Simulation summary

[r2SCAN] rhombohedral Y3Bi13O24 (R3), (01-12) surface plane: surface energy = 0.6 J m-2
[RPA, on RPBE's structures] NiIrGe2 (Pmn21), (101) surface, sites: 2: RPA adsorption energy of H = -0.29 eV